{"formula": "Sr-Zn-Ga-Al compound SrZnGaAl₂", "sg": "I4mm", "xc": "r²SCAN", "resistivity times mean free path along worst axis [×10⁻¹⁶ Ω m²]": 61.8}
{"formula": "TiMoGe₄ (titanium molybdenum germanide)", "sg": "Cmmm", "xc": "r²SCAN", "resistivity times mean free path along worst axis [×10⁻¹⁶ Ω m²]": 16.4}
{"formula": "Sr2PdCu6Si", "sg": "R-3m", "xc": "r²SCAN", "resistivity times mean free path along worst axis [×10⁻¹⁶ Ω m²]": 34.3}
{"formula": "Sr-Mg-In compound Sr₅MgIn₄", "sg": "P4/mmm", "xc": "r²SCAN", "resistivity times mean free path along worst axis [×10⁻¹⁶ Ω m²]": 24.6}
{"formula": "Mn2FeNi", "sg": "P4mm", "xc": "r²SCAN", "resistivity times mean free path along worst axis [×10⁻¹⁶ Ω m²]": 55.1}
{"formula": "Ca-Fe-Al compound Ca₂Fe₃Al₉", "sg": "C2/c", "xc": "r²SCAN", "resistivity times mean free path along worst axis [×10⁻¹⁶ Ω m²]": 47.6, "spin polarisation of current [%]": 35}
{"formula": "Ca-Pd-Sn compound Ca₃Pd₂Sn₄", "sg": "C2/m", "xc": "r²SCAN", "resistivity times mean free path along worst axis [×10⁻¹⁶ Ω m²]": 41.1}
{"formula": "Y-Mg-Ir compound Y₂MgIr₂", "sg": "Immm", "xc": "r²SCAN", "resistivity times mean free path along worst axis [×10⁻¹⁶ Ω m²]": 27.8}
{"formula": "Sr-Cu-Ga compound SrCuGa₂", "sg": "Cmcm", "xc": "r²SCAN", "resistivity times mean free path along worst axis [×10⁻¹⁶ Ω m²]": 19.2}
{"formula": "ordered Ba₀.₀₆₂₅Sr₀.₀₆₂₅Ca₀.₈₇₅", "sg": "Amm2", "xc": "r²SCAN", "resistivity times mean free path along worst axis [×10⁻¹⁶ Ω m²]": 40.3, "spin polarisation of current [%]": 19}
{"formula": "TiCu₂P₂ (titanium copper phosphide)", "sg": "P-3m1", "xc": "r²SCAN", "resistivity times mean free path along worst axis [×10⁻¹⁶ Ω m²]": 48.4}
{"formula": "La5Ni", "sg": "Cm", "xc": "r²SCAN", "resistivity times mean free path along worst axis [×10⁻¹⁶ Ω m²]": 43.2, "spin polarisation of current [%]": 5}
{"formula": "Y-Pd-Au-Ga compound Y₂PdAu₃Ga₄", "sg": "P-4m2", "xc": "r²SCAN", "resistivity times mean free path along worst axis [×10⁻¹⁶ Ω m²]": 17.8}
{"formula": "Ca6AgGa2", "sg": "P42/mnm", "xc": "r²SCAN", "resistivity times mean free path along worst axis [×10⁻¹⁶ Ω m²]": 80.7}
{"formula": "Ti₂Ni₃Si₄ (titanium nickel silicide)", "sg": "Cmce", "xc": "r²SCAN", "resistivity times mean free path along worst axis [×10⁻¹⁶ Ω m²]": 34.8}
{"formula": "Ir-Pt compound IrPt₃", "sg": "P4/nmm", "xc": "r²SCAN", "resistivity times mean free path along worst axis [×10⁻¹⁶ Ω m²]": 7.27}